Q: What does LDA give for a 2D sheet of ScOCl (space group Pmmn) (1-layer slab)?
A: The EA is 4.37 eV.

Q: What does GGA-PBEsol give for a (110)-oriented Cu₈In surface (space group I4/mmm) (slab thickness = 11.0 Å)?
A: The surface formation energy is 1.88 J/m2.

Q: What does GAM give for Zr at the Al position (Zr_{Al}) in Ta₄AlC₃ (space group P6₃/mmc) (Zr doping level: 25%)?
A: The DOS near EF (about ±0.4 eV) is 0.376 states/eV per atom.

Task: estimate the GGA-PBEsol result for Tl₄ZrTe₄ (space group C2/m).
Answer: ΔHf -0.44 eV/atom

Task: estimate the optPBE-vdW result for a (100)-oriented ZrPt₇Si₂ surface (space group I4/mmm) (slab thickness = 7.9 Å).
Answer: DOS near EF (about ±0.2 eV) 0.455 states/eV per atom

Q: What does OFR2 give for the neutral Ga vacancy (V_{Ga}) in Co₂Ga₂Sn (space group P3̄m1) (30-site supercell, all Δμ = 0 relative to the elemental phases) (remark: doubtful: it includes the strain energy of another functional's geometry)?
A: The energy of formation is 2.18 eV.

Task: estimate the r²SCAN result for a (010)-oriented BeZnS₂ surface (space group Cm) (slab thickness = 3.6 Å).
Answer: valence band maximum below the vacuum level 6.70 eV

Q: What does PBEsol+D3 give for Ga4Al4Te3Se5 (space group P3m1)?
A: The computed largest gap near EF is 0.661 eV and the computed E_LUMO − E_HOMO is 0.661 eV.

Q: What does r2SCAN+D3(BJ) give for the neutral S vacancy (V_{S}) (site 6 of 7) in Hf₂Zr₂S₇Se (space group P3m1) (periodic cell with 48 atoms)?
A: The mean outward displacement of first-shell atoms from the defect site is 0.058 Å and the largest displacement magnitude among host-lattice atoms is 0.058 Å.

Task: estimate the r²SCAN result for a (001)-oriented Cs₅AuBr₄ surface (space group I4/mmm) (slab thickness = 18.0 Å).
Answer: valence band maximum below the vacuum level 4.84 eV

Q: What does r2SCAN+SOC give for the (111) surface of MgGa3 (space group Pm-3m) (7.2 Å film)?
A: The computed electronic band gap is 0.00 eV.

Task: estimate the GGA-PBEsol result for Nb₅Te (space group C2/m).
Answer: DOS near EF (about ±0.4 eV) 0.800 states/eV per atom